[harmonic transition-state theory on optB88-vdW//rev-vdW-DF2] dissociation of adsorbed CH2CHCCH2O into adsorbed CHCHCCH2O and H on Ru(10-15) (remark: the same calculation in rev-vdW-DF2 missed its lab check on barriers): log10 of the forward rate constant in s⁻¹ at 200 °C = 10.5, log10 of the forward rate constant in s⁻¹ at 300 °C = 10.9, log10 of the forward rate constant in s⁻¹ at 400 °C = 11.2, log10 of the backward rate constant in site⁻¹ s⁻¹ at 300 °C and unit coverages = 6.9
[HSE06 ΔSCF on r2SCAN+rVV10 geometries] α-cristobalite SiO2(101) with 4.9 Si-CH3 per nm², O atom (in N2O; bonded to N, and to Si of the surface) of reacted N2O (turned into CH3N2O (with CH3 from the slab, on Si)), coverage 0.61 per nm² (remark: not checked against measurements; other products may be lower): chemical shift ΔEb of the oxygen 1s binding energy relative to oxygen bonded to nitrogen in N2O vapour = -4.75 eV